Simulation summary

[r2SCAN meta-GGA] orthorhombic TiNbB4 (Immm, #71), hydrogen at an interstitial site (H_i): single-atom hydrogen binding energy in the host = -1.99 eV, relaxation volume Ω_rel of an interstitial hydrogen atom = 2.4 Å³, change in total magnetic moment of the cell on adding one H atom = 0.00 μ_B